Within r²SCAN, monoclinic Rh3Sb2Te2 in P21/c is found to have a formation enthalpy of -0.42 eV per atom.